Simulation summary

- MgZnSe2 (P-4m2), Ge on Se's site, an ordered alloy: HSE06 (remark: this charge state isn't settled) distance from the Ge atom to its nearest neighbour, Se (charge +4) 2.54 Å, displacement of the Ge atom from the lattice site (charge +4) 2.15 Å, distance from the Ge atom to its nearest neighbour, Zn (charge +2) 2.39 Å, displacement of the Ge atom from the lattice site (charge +2) 1.75 Å, distance from the Ge atom to its nearest neighbour, Zn (charge +1) 2.66 Å, displacement of the Ge atom from the lattice site (charge +1) 0.16 Å